wurtzite AlN co-doped with Li (8.33% of cation sites) and Si (16.7% of cation sites), cell and ions relaxed to zero stress, single Al36Si8Li4N48 SQS cell by r2SCAN (remark: the same calculation in r2SCAN+rVV10 missed its lab check) → optical permittivity perpendicular to c 4.21, optical permittivity along c 4.38
wurtzite Al0.75Sc0.25N with Ca on 6.25% of the cation sites and compensating vacancies on 2.08% of the N sites, stress-free, one quasi-random Al33Sc12Ca3N47 cell by LDA (remark: the same calculation in r2SCAN+rVV10 missed its lab check) → optical permittivity perpendicular to c 5.32, optical permittivity along c 5.61
wurtzite AlN with Mg on 16.7% of the cation sites and Ta on 8.33% of the cation sites, (0001) film at 0% biaxial strain, one quasi-random Al36Mg8Ta4N48 cell by PBEsol (remark: the same calculation in r2SCAN+rVV10 missed its lab check) → optical permittivity perpendicular to c 4.98, optical permittivity along c 5.29
wurtzite Al0.75Sc0.25N co-doped with 4.17% C and 4.17% O on the anion sublattice, cell and ions relaxed to zero stress, single Al36Sc12C2N44O2 SQS cell by HSE06 (remark: the same calculation in r2SCAN+rVV10 missed its lab check) → optical permittivity perpendicular to c 4.64, optical permittivity along c 4.97
wurtzite GaN with La on 41.7% of the cation sites, stress-free, one quasi-random Ga28La20N48 cell by HSE06 (remark: the same calculation in r2SCAN+rVV10 missed its lab check) → optical permittivity perpendicular to c 6.22, optical permittivity along c 6.21
wurtzite-type AlN containing Zr at 6.25% of cation sites and charge-balancing cation vacancies at 2.08% of cation sites, (0001) film, -1% biaxial strain, one Al44Zr3N48 SQS by r2SCAN (remark: the same calculation in r2SCAN+rVV10 missed its lab check) → optical permittivity perpendicular to c 4.41, optical permittivity along c 4.64
wurtzite AlN with Mg on 25% of the cation sites and Ge on 25% of the cation sites, stress-free, one quasi-random Al24Mg12Ge12N48 cell by LDA (remark: the same calculation in r2SCAN+rVV10 missed its lab check) → optical permittivity perpendicular to c 4.87, optical permittivity along c 5.07
Mn-substituted wurtzite ZnO (8.33% cation-site substitution), cell and ions relaxed to zero stress, single Zn44Mn4O48 SQS cell by HSE06 (remark: the same calculation in r2SCAN+rVV10 missed its lab check) → optical permittivity perpendicular to c 3.75, optical permittivity along c 3.81
wurtzite Al0.75Sc0.25N with Zn on 12.5% of the cation sites and compensating vacancies on 4.17% of the N sites, stress-free, one quasi-random Al30Sc12Zn6N46 cell by r2SCAN (remark: the same calculation in r2SCAN+rVV10 missed its lab check) → optical permittivity perpendicular to c 5.08, optical permittivity along c 5.35
Be-substituted wurtzite ZnO (25% cation-site substitution), (0001) film, -1% biaxial strain, one Zn36Be12O48 SQS by PBEsol (remark: the same calculation in r2SCAN+rVV10 missed its lab check) → optical permittivity perpendicular to c 4.29, optical permittivity along c 4.43
w-AlN:B with B at 16.7% of cation sites, located in every other (0001) cation plane, σ = 0, Al40B8N48 supercell by r2SCAN (remark: the same calculation in r2SCAN+rVV10 missed its lab check) → optical permittivity perpendicular to c 4.34, optical permittivity along c 4.47
wurtzite Al0.67Sc0.33N with B on 8.33% of the cation sites, (0001) film at 0% biaxial strain, one quasi-random Al28Sc16B4N48 cell by PBEsol (remark: the same calculation in r2SCAN+rVV10 missed its lab check) → optical permittivity perpendicular to c 5.59, optical permittivity along c 5.90